Computed values

Task: estimate the r2SCAN+rVV10 result for K2NbCl4F2 (#12).
Answer: energy above hull 0.0 meV/atom, cohesive energy 4.17 eV/atom and density 2.78 g/cm³

Q: What does r2SCAN+rVV10 give for KNa2RuCl6 (#146)?
A: The electron mass (in the ab plane) is 33 m_e.